According to r2SCAN, Ca2Zn3 in No. 71 has an interband ε2 (0.5 eV) of 44, an interband ε2 (0.75 eV) of 42, an interband ε2 (1 eV) of 39, an interband ε2 (1.25 eV) of 25, an interband ε2 (1.5 eV) of 19 and an interband ε2 (2 eV) of 11.

According to r2SCAN, LaMnNi3Al in No. 187 has an interband ε2 (3 eV) of 13 and an interband ε2 (5 eV) of 6.9.

At the r2SCAN level, V8Os in No. 139 shows an interband ε2 (3 eV) of 26 and an interband ε2 (5 eV) of 9.8.

At the r2SCAN level, Y2Sc2O in No. 123 shows an interband ε2 (3 eV) of 7.7 and an interband ε2 (5 eV) of 4.6.

At the r2SCAN level, Ti2Cu4Zn3 in No. 164 shows an interband ε2 (3 eV) of 12 and an interband ε2 (5 eV) of 11.

At the r2SCAN level, MgCu4In in No. 216 shows an interband ε2 (3 eV) of 9.7 and an interband ε2 (5 eV) of 4.5.

According to r2SCAN, Y3MgPd4 in No. 123 has an interband ε2 (3 eV) of 5.3 and an interband ε2 (5 eV) of 6.8.

At the r2SCAN level, PtZnSi in No. 62 shows an interband ε2 (3 eV) of 12 and an interband ε2 (5 eV) of 9.4.